At the SevenNet-l3i5 (machine-learned potential) level, a (100) slab of LaRhPF [P4/nmm] (d_slab = 5.8 Å) shows a specific surface energy of 0.6 J m-2. At the AM05 level, HfAuCu4 [F-43m] shows a D(E) averaged from about 0.4 eV below to about 0.4 eV above EF of 0.431 states/eV per atom. At the DFT-PBEsol level, a Mo_Mg center in magnesium tantalate [P4_2/mnm] (1 out of 4) (remark: doubtful: two programs disagree under PBEsol) shows a largest local spin magnetic moment μ_spin of 1.122 μ_B. At the PET-OMat-S (machine-learned potential) level, a neutral Vac_Sn center (site 1 of 5) in Au6AgSn5 [Pm] (24 atoms per supercell, pure elements as reference) shows an energy of formation of 1.0 eV. According to hybrid DFT (HSE06), Ti4Cu3Ag3 [Amm2] (remark: not the ground state) has a theoretical E_gap of 0.0 eV. According to HISS, a (100)-oriented slab of dititanium carbide (roughly 10 Å in thickness, outermost Ti sites occupied by Cr) has a D(E) averaged from about 0.2 eV below to about 0.2 eV above EF of 0.247 states/eV per atom, an electron spin polarization in an energy window around EF of 20.53 % and a largest local spin magnetic moment μ_spin of 2.956 μ_B. According to hybrid DFT (HSE06), NbRhP [Pnma] has a D(E) averaged from about 0.4 eV below to about 0.4 eV above EF of 0.449 states/eV per atom. In experiments on CuSbS2 (Pnma), the ionisation energy is 4.98 eV (XPS). According to hybrid DFT (HSE06), a (110) slab of copper antimony disulfide [C2/c] (d_slab = 14.7 Å) (remark: doubtful: this k-mesh is coarse for a metal) has an ionization potential (IP) of 5.1 eV. At the DFT (r2SCAN) level, a (11-20) slab of CuGaSn [R-3m] (d_slab = 10.7 Å) shows a work function φ of 4.4 eV. According to DFT (r2SCAN), a neutral Vac_Ge center (5-fold site) in Sr2Pt4AlGe3 [P-4m2] (30-atom supercell) has a D(E) averaged from about 0.4 eV below to about 0.4 eV above EF of 0.469 states/eV per atom. At the mBEEF level, an I_Te center in LaAgSeTe [P2_1/c] (1 out of 8) (remark: doubtful: it includes the strain energy of another functional's geometry) shows a substitution energy of 0.8 eV. According to hybrid DFT (HSE06), Ge substituting for In (next to 4 As) in In2PAs [Pmn21] (1 in 16) (remark: doubtful: it includes the strain energy of another functional's geometry) has a substitution energy of 1.4 eV. According to DFT-PBEsol, BaSr2Pd2 [Cmc2_1] has a D(E) averaged from about 0.2 eV below to about 0.2 eV above EF of 0.473 states/eV per atom, an arithmetic mean of the Voigt and Reuss shear moduli of 11.39 GPa, a Young's modulus (Voigt–Reuss–Hill average) of 29.76 GPa, a Hill-averaged Poisson ratio of 0.306, a longitudinal wave velocity of the polycrystalline aggregate of 2.767 km s⁻¹ and a speed of sound (shear waves, polycrystal) of 1.462 km s⁻¹. At the DFT-PBEsol level, a (100) film of Zr3Ga3Al (about 10 Å thick (on the ordered crystal's own axes)) shows a unit-cell parameter a of 3.939 Å, a b lattice parameter of 13.30 Å, a mean nearest-neighbour (NN) spacing of 2.644 Å and a thickness excluding van der Waals radii of 9.400 Å. According to vdW-DF-cx, IrRh2Pt [R-3m] (remark: doubtful: it includes the strain energy of another functional's geometry) has a formation energy of 0.0 eV/atom. At the HISS level, Ba4Co3NiGa8 [Cm] shows a D(E) averaged from about 0.4 eV below to about 0.4 eV above EF of 0.496 states/eV per atom. At the r2SCAN+D3(BJ) level, a neutral Se_i center in Ag3VSe4 [P-43m] (32 atoms per supercell, pure elements as reference) (remark: doubtful: this method may have relaxed the cell to another structure than the given one) shows an energy of formation of 1.0 eV. At the hybrid DFT (HSE06) level, an In_Si center (site 4 of 9) in ordered Ge2.5Si4.5C [Pm] (1 out of 18) shows a theoretical energy gap between occupied and unoccupied states of 0.000 eV. According to hybrid DFT (HSE06), a Zn_Ga center (site 5 of 6) in Ga6AlP5As2 [P1] (1 out of 12) has a theoretical maximum gap around the Fermi energy of 1.983 eV and a theoretical energy gap between occupied and unoccupied states of 0.000 eV. According to evGW0@PBEsol, MgCd2Zn3S6 [P31m] has a theoretical E_gap of 3.2 eV. At the DFT-PBEsol level, a (010) slab of ordered In0.6Ga0.4P0.8Sb0.2 [Cm] (d_slab = 8.2 Å) shows a specific surface energy of 0.7 J m-2. At the DD-r2SCANH level, FrK2Ag3Bi2 [R-3m] shows a theoretical E_gap of 1.7 eV. According to hybrid DFT (HSE06), ordered Sr0.75Ca0.25FeO3 [Amm2] has a D(E) averaged from about 0.4 eV below to about 0.4 eV above EF of 0.071 states/eV per atom, an electron spin polarization in an energy window around EF of 99.62 % and a largest local spin magnetic moment μ_spin of 3.608 μ_B. At the MACE-MPA-0 (machine-learned potential) level, NaAsS2 [C2/c] shows a formation energy of -0.6 eV/atom.